At the PBEsol level, BiInTe3 (R3m) shows an E_form of -0.02 eV/atom.

At the OFR2 level, ZrFeC2 (P4/nmm) (remark: doubtful: it includes the strain energy of another functional's geometry) shows an E_form of -0.42 eV/atom.